| Crystal | Symmetry | Functional | Result |
|---|---|---|---|
| yttrium gallium oxide YGa3O6 | P2/c | r2SCAN meta-GGA | cell volume per atom 11.2 Å³ per atom |
| C2 Si1 V3 | P6_3/mmc | r2SCAN meta-GGA | shear modulus 134 GPa; Young's modulus 338 GPa |
| Ba3Zn2O5 | P21/m | r2SCAN+rVV10 | formation energy -2.42 eV per atom |
| As1 B2 | C2/m | HSE06 hybrid DFT | calculated smallest valence-to-conduction band separation at the same k-point 2.34 eV |
| Cd2Au2S3 | P-6m2 | r2SCAN meta-GGA | magnetic moment per atom 0.00 μB per atom |
| Ca4 Se3 Te1 | R-3m | r2SCAN+rVV10 | ρ 4.00 g/cm³; decomposition energy (negative if stable) 15 meV atom⁻¹; crystal binding energy relative to isolated atoms 4.65 eV per atom |
| Ge3 In2 N4 | P-3m1 | r2SCAN meta-GGA | ρ 6.08 g/cm³; decomposition energy (negative if stable) 565 meV atom⁻¹; crystal binding energy relative to isolated atoms 3.52 eV per atom |
| Ag1 Bi1 Cd1 Sn1 Sr2 | P3m1 | r2SCAN meta-GGA | ρ 6.72 g/cm³; decomposition energy (negative if stable) 33 meV atom⁻¹; crystal binding energy relative to isolated atoms 2.82 eV per atom; total density of states (TDOS) at EF 0.10 per eV per atom |